DFT results

| Compound | Symmetry | Case | Functional | Remark | Result |
|---|---|---|---|---|---|
| 4H-SiC | P63mc | vacancy of Si, 4H polytype, charge -2, spin 1, on the quasi-cubic site of Si, about Cs symmetry | PBEsol on HSE06 geometries | not fully relaxed | net unpaired spin on all carbon atoms combined 1.85 electrons; net unpaired spin on all silicon atoms combined 0.15 electrons |
| an isolated pair of neutral Rb and Ag atoms | - | lowest electronic state found, relative to the separate atoms | scalar-relativistic Hartree-Fock | not checked against measurements | two-body interaction energy at 0.7 Å separation 873.2 eV; two-body interaction energy at 0.8 Å separation 535.5 eV; two-body interaction energy at 0.9 Å separation 326.7 eV; two-body interaction energy at 1 Å separation 202.6 eV; two-body interaction energy at 1.1 Å separation 129.3 eV; two-body interaction energy at 1.2 Å separation 84.65 eV |
| amorphous form of In2O3 | - | In atom (with a share of the trapped electrons; neighbours O at 2.16, 2.19, 2.24, 2.28 and 2.36 Å; nearest metal In at 3.07 Å; 1.8 Å from the defect) at an O vacancy (charge 0; the missing O was bonded to 4 In; nearest metals In at 1.6 Å, In at 1.8 Å, In at 2.4 Å, In at 2.5 Å and In at 3.7 Å) | r²SCAN | not checked against measurements; a learned potential made the glass; with the core hole its sign may differ | initial-state chemical shift of the In 1s binding energy from its mean in the defect-free film 0.29 eV; initial-state chemical shift of the In 1s XPS binding energy from the same atom's defect-free value 0.49 eV |
| gas-phase reaction ScCl2(NEt2) → ScCl2 + NEt2 | - | - | CCSD(T)//PBE0-D3(BJ) | not checked against measurements | bond strength as the dissociation enthalpy at T = 298 K 395.7 kJ mol⁻¹ |
| polar orthorhombic ZrO2 (space group 29) with cation-site Sr at 6.25% and compensating O vacancies on 3.12% of the O sublattice | - | biaxially strained (-2%) (111) film, one Zr30Sr2O62 special quasi-random supercell, monodomain state, direction 1 the long axis and direction 3 the polar axis, with P measured from fluorite | r2SCAN+rVV10 | not checked against measurements | piezoelectric stress constant e31 -0.38 C/m²; piezoelectric stress constant e32 -2.32 C/m²; piezoelectric stress constant e15 0.02 C/m²; piezoelectric stress constant e24 0.66 C/m² |
| amorphous HfO2 network | - | reaction Hf-O + HBr → Hf-Br + H-O of one molecule with one Hf-O bond, single 1.92 Å bond picked for low TS energy, attacked Hf 7-fold coordinated by O, leaving O 2-fold coordinated by Hf, bond angle at that O 113° | r2SCAN+rVV10 | this method missed its lab check on reaction energies; a learned potential made the glass; other bonds change too; the search is unsure in glasses with a metal; the molecule falls apart with no barrier; the attacked bond doesn't fully break | ΔE_rxn (vs. free molecule + empty glass, negative = favourable) -0.22 eV |
| Si(100)-(2×1), with one NH2 and one H on each dimer, and every NH2 on the same side of the row | - | O atom (in C5H8O2; bonded to C, and to Si of the surface; accepting an H bond from O) of reacted acetylacetone (enol) (inserted into a surface Si-Si bond), coverage 0.85 per nm² | PBEsol ΔSCF on r2SCAN+rVV10 geometries | other products may be lower | O 1s core ionization energy (relative to the vacuum level of the surface with no adsorbate, calibrated using one experimental peak) 535.98 eV |
| bare molybdenum(110) | - | diethylzinc adsorbed on a full inhibitor layer of (dimethylamino)trimethylsilane (bound by SiMe3(NMe2) → SiC5H14N* + ½ H2; 2.0 per nm²), 1.54 nm² surface unit cell | transition-state theory on optB88-vdW//r2SCAN+rVV10 | not checked against measurements; the adsorbed precursor has a lower state, perhaps behind a barrier; the inhibitors move aside, over an unknown barrier; with estimated vibrations | Arrhenius parameter Ea of molecular desorption at 250 °C 0.89 eV; log10 of the first-order rate constant for molecular desorption in s⁻¹ at 150 °C 6.3; log10 of the first-order rate constant for molecular desorption in s⁻¹ at 250 °C 8.4; log10 of the first-order rate constant for molecular desorption in s⁻¹ at 350 °C 9.8 |
| elementary step CH3CH2CH3* + * → CH3CH2CH2* + H* on Ru(10-15) | - | - | rev-vdW-DF2 | - | breaking C-H bond distance at the TS 1.53 angstrom; TS imaginary mode frequency with a frozen slab (absolute value) 834 cm⁻¹; q_Bader(ads) at the TS -0.11 e; zero-point energy correction to the forward activation energy -0.17 eV |
| C in-diffusion at Co/Si-terminated CoSi2(110) | - | carbon at 1.2 atoms per nm², moving from its lowest energy minimum at depths up to 2.15 Å to its lowest at depths of 2.15 to 4.3 Å | rev-vdW-DF2 + harmonic transition-state theory | not checked against measurements; a lower route may have been missed | log10 of the rate coefficient in 1/s at 200 °C -2.2; log10 of the rate coefficient in 1/s at 300 °C 0.5; log10 of the rate coefficient in 1/s at 400 °C 2.4 |
| gas-phase reaction GeCl2(NH3) → GeCl2 + NH3 | - | - | a collision-limit estimate on r2SCAN-D4//PBE0-D3(BJ) | not checked against measurements | log₁₀ of the upper-bound high-pressure-limit rate coefficient in s⁻¹ at 200 °C 7.2; log₁₀ of the upper-bound high-pressure-limit rate coefficient in s⁻¹ at 300 °C 8.9; log₁₀ of the upper-bound high-pressure-limit rate coefficient in s⁻¹ at 400 °C 10.1 |
| Se-site-doped 2H-MoSe2 (P63/mmc) with an atomic ratio Br/(Se + Br) of 1.56% (5.0×10²⁰ cm⁻³) | - | neutral impurities arranged periodically in the bulk layered host, at the pure host's r2SCAN+rVV10 lattice constants | r2SCAN on r2SCAN+rVV10 geometries | the same calculation in HSE06 missed its lab check | spin-orbit correction to the optical effective mass m*_opt in a rigid-band model of the pristine host at equal electron density -1 % |
| zinc-blende InP | F-43m | vacancy on In's site, charge -3, no free-carrier scattering, 1e20 defects/cm³ | HSE06 (partly with r2SCAN force constants) + T-matrix and Boltzmann transport | the same calculation in r2SCAN missed its lab check on dopants that give free carriers; the defect's scattering is probably a little low; the change in the bonds probably reaches beyond the atoms calculated; from a small supercell, whose images affect the defect strongly; a lower structure may have been missed; this charge state may not be the stable one | κL reduction at 300 K 77 %; increase in inverse thermal conductivity at 300 K 46 m K/kW |
| monoclinic zirconium oxide | - | Re_Zr, N↑ − N↓ equivalent to 2 μB at q = -1 and 1 μB at q = -2, higher-lying local minimum at q = -2 | DD-r2SCAN | one charge is never the lowest (negative U); a lower electronic state was found; such values missed their lab check | vertical photoionization energy for electron emission from charge state -2 1.91 eV |
| gaseous Ga(OEt) | - | name: ethoxogallium | ωB97M-V//ωB97X-D3(BJ) | - | O 2p component of the MO emptied upon vertical ionization 44 %; Ga 4s component of the MO emptied upon vertical ionization 30 %; Ga 4p component of the MO emptied upon vertical ionization 11 %; C 2p component of the MO emptied upon vertical ionization 8 %; hole-orbital RMS radius (vertical ionisation) 1.9 angstrom |
| amorphous InGaZnO4 bearing 6.9 OH groups per square nanometer | - | C atom (in C10H14InO4; bonded to 3 H and C; one of 4 alike) of the adsorbed product of the step O-H* + In(acac)3 → O-In(acac)2* + Hacac, 0.86 nm⁻² coverage | HSE06 ΔSCF on r2SCAN+rVV10 geometries | its lab check passed, but had no case like this; one small patch, and a learned potential made the glass; the surface is metastable, as it has a lower form; the product may have lower forms | C 1s core ionization energy (relative to the vacuum level of the surface with no adsorbate, calibrated using one experimental peak) 289.95 eV |
| β-gallia | C2/m | Si_O, Wyckoff letter i, multiplicity 4, bonded to 3 Ga, mean bond length 1.87 Å | DD-RSH-CAM | the host's gap may be too wide | (4+/2+) CTL above the VBM 4.30 eV; (4+/2+) CTL below the CBM 1.44 eV; (2+/0) CTL above the VBM 4.47 eV; (2+/0) CTL below the CBM 1.27 eV |
| gas-phase reaction Co(CO)2(NO)(NMe3) → Co(CO)2(NO) + NMe3 | - | - | r2SCAN-D4//PBE0-D3(BJ) | this method missed its lab check; the program warned about an electronic state | bond strength as the dissociation enthalpy at T = 298 K 125.5 kJ mol⁻¹ |
| clean Ge(001)-2×1 terminated by a monolayer of Si | - | reaction SiH2Cl2(g) → SiH2Cl* + Cl* (dissociative adsorption; the two halves go to the two atoms of one dimer) at whichever two nearby dimer atoms give the lowest path (bare Si and bare Si), surface cell area 2.56 nm² | transition-state theory on r2SCAN+rVV10 | this method missed its lab check on barriers | log rate (base 10, s⁻¹ per free site) with the gas at 1 Torr as the initial state, at 300 °C 3.6; log rate (base 10, s⁻¹ per free site) with the gas at 1 Torr as the initial state, at 400 °C 3.2; log rate (base 10, s⁻¹ per free site) with the gas at 1 Torr as the initial state, at 500 °C 3.0; log₁₀ of the first-order rate constant for reaction from the adsorbed state, in s⁻¹, at 300 °C 11.6; log₁₀ of the first-order rate constant for reaction from the adsorbed state, in s⁻¹, at 400 °C 11.7; log₁₀ of the first-order rate constant for reaction from the adsorbed state, in s⁻¹, at 500 °C 11.7 |
| •Si≡(Ge,O,Si) dangling bond near the interface of the HfO2/SiO2/Si0.75Ge0.25(001) stack with the Si0.75Ge0.25 strained to Si | - | 0.6 Å into the Si0.75Ge0.25 from interface 1, the upper (001) face of Si0.75Ge0.25 against SiO2, total charge +1, reaction: Si-H → bare Si + H in a nearby bond | r²SCAN | one path at one site in one model; the same calculation in HSE06 missed its lab check | barrier height for the reverse reaction 0.76 eV |
| the aqueous cleavage of the Si-Si bond of Si(OSiH3)2(SiH3)-SiH3 (a cluster model of silicon under its native oxide) by HF | - | 3 further explicit waters, etchant at 1 mol/L, associative path | ωB97M-V/SMD//B3LYP-D4 | this method missed its lab check | E_elec(RC) rel. to isolated reactants -20.2 kJ mol⁻¹; electronic energy of TS1 (Si–F bond formation and 2 H transfers) relative to the separated reactants -12.2 kJ mol⁻¹; Eel(adduct intermediate) − Eel(separated reactants) -17.9 kJ mol⁻¹; electronic energy of the second transition state relative to the separated reactants (Si-Si breaks and 2 H transfers) 12.1 kJ/mol; Eel(product complex) − Eel(separated reactants) -155.1 kJ mol⁻¹ |
| the aqueous equilibrium [Ag(HSO4)(H2O)3] ⇌ [Ag(SO4)(H2O)3]⁻ + H⁺ | - | ligand, in any protonation state: sulfate | ωB97M-V/C-PCM//B3LYP-D4 with no outer waters and a literature proton hydration energy | the same calculation in ωB97M-V/SMD missed its lab check; a structure keeps a stray imaginary mode | −log Ka at 25 °C 1.1 |
| an extra La atom in amorphous SiOCN with 11% H | - | charge +1, mean over cells' lowest sites | r²SCAN | this method missed its lab check; the glass is a bond-switching model | minimum interatomic distance to La 2.27 angstrom |
| amorphous TiO2 surface bearing 4.1 OH groups per nm² | - | reaction O-H* + Hf(NMe2)4 → O-Hf(NMe2)3* + HNMe2 (Hf(NMe2)4 = tetrakis(dimethylamido)hafnium) at a full inhibitor layer of aniline (bound by aniline + OH* → C6H6N* + H2O; 2.7 per nm²), less one molecule per cell,, at a gas pressure of 10 Pa, in a 1.46 nm² simulation cell | transition-state theory on r2SCAN+rVV10 | not checked against measurements; one patch of a glass that a learned potential made; the separated products may be too high; with estimated vibrations | Arrhenius activation energy for desorption of the gaseous product at 250 °C 1.17 eV; log10(A_des / s⁻¹) for the gaseous product at 250 °C 18.0; log10 k in s⁻¹ for the product desorption step at 250 °C 6.8 |
| Ti(C7H13BN)Cl3 (solid) | - | molecular crystal structure, sp. gr. P21, primitive cell containing 2 f.u. | rev-vdW-DF2 | this method missed its lab check on differences between like compounds; probably too high, as the crystal has no thermal expansion or disorder | molar sublimation entropy Δ_subS_m(298 K, 1 bar) 210 J/(mol K) |
| adlayer of SiH3 on the Si termination of NbSi2(10-12) | - | 1.53 nm² surface supercell | rev-vdW-DF2 | - | work function Φ at 0.7 nm⁻² 4.88 eV; average Bader charge per adsorbate at a coverage of 0.7 nm⁻² -0.43 e; work function Φ at 2.6 nm⁻² 4.50 eV; average Bader charge per adsorbate at a coverage of 2.6 nm⁻² -0.25 e; work function Φ at 3.9 nm⁻² 4.33 eV; average Bader charge per adsorbate at a coverage of 3.9 nm⁻² -0.24 e |
| pseudomorphic Mo/Ru(0001) | - | - | r2SCAN+rVV10 | - | ε_min relative to the film's own bcc (110) (tensile > 0) -14.2 %; algebraically larger principal epitaxial strain, with the film's own bcc (110) as the unstrained reference (tensile positive) 5.1 %; in-plane misfit strain with respect to fcc (111) of the same atomic volume (positive in tension) -3.7 % |
| SiO2 on Si0.75Ge0.25(001) strained to Si | - | interstitial H (charge -1; 0.2 Å into the amorphous SiO2 from the interface; nearest its centre are H at 0.0 Å, Si at 1.6 Å and O at 2.3 Å) in a stack | PBEsol on HSE06 geometries | atoms' shifts narrowly missed their lab check; one small model of the interface; the alloy is an ordered stand-in | defect-induced initial-state Si 2p core-level shift for one atom 1.6 Å from the defect center -0.72 eV; defect-induced initial-state O 1s core-level shift for one atom 2.3 Å from the defect center -0.70 eV; defect-induced initial-state Si 2p core-level shift for one atom 2.5 Å from the defect center -0.58 eV; defect-induced initial-state O 1s core-level shift for one atom 2.5 Å from the defect center -0.40 eV; defect-induced initial-state Si 2p core-level shift for one atom 2.7 Å from the defect center -0.50 eV; defect-induced initial-state O 1s core-level shift for one atom 2.7 Å from the defect center -0.32 eV |
| V_O-2H complex in a-InGaO with In:Ga = 2:1 | - | 8 sampled electron trap sites, EF at the CBM | HISS | a learned potential made the glass; not checked against measurements | percentage of sites favoring the +2 charge state energetically 100 % |
| pristine β-Si3N4(0001) | - | surface Si atom (bonded to 3 N, and to O of the adsorbate; 0.3 Å below the adsorbate-free surface's top heavy atom) beside intact adsorbed acetylacetone (enol), 0.67 nm⁻² coverage | r2SCAN ΔSCF on r2SCAN+rVV10 geometries | its lab check passed, but had no case like this; the surface is metastable, as it has a lower form; at best metastable, as a reacted form is lower | Si 2p3/2 core ionization energy (relative to the vacuum level of the surface with no adsorbate, calibrated using one experimental peak) 107.94 eV; EB(Si 2p3/2) − EB(substrate Si 2p3/2) 1.13 eV; initial-state contribution to the Si 2p3/2 core-level shift relative to the substrate peak 1.01 eV; final-state contribution to the Si 2p3/2 core-level shift relative to the substrate peak 0.12 eV |
| pre-reaction complex for the gas-phase abstraction reaction NbF5 + SiH3 → NbF4 + SiH3F | - | calculated as a doublet | ωB97M-V//ωB97X-D3(BJ) | not checked against measurements | relative enthalpy ΔH at 298 K (isolated reactants taken as zero) -12.4 kJ mol⁻¹ |
| gas-phase ligand-exchange reaction SnCl4 + Si2H6 → SnHCl3 + SiH3SiH2Cl | - | - | ωB97X-D3(BJ) | - | S(TS) − S(separated reactants) at 298 K and 1 bar on the singlet spin surface -147.7 J/(mol K); ZPE correction to the singlet barrier height measured from the isolated reactants 3.7 kJ mol⁻¹ |